formula, symmetry, functional, result
La3Ag3Al2, Pmm2, DFT (r2SCAN), crystal density 6.52 g cm⁻³; energy relative to competing phases 10 meV atom⁻¹; crystal binding energy relative to isolated atoms 3.83 eV/atom; N(E_F) 0.62 per eV per atom
AlN₃Sc₂, "R3m, rhombohedral", DFT (r2SCAN), crystal density 3.86 g cm⁻³; energy relative to competing phases 182 meV atom⁻¹; crystal binding energy relative to isolated atoms 6.15 eV/atom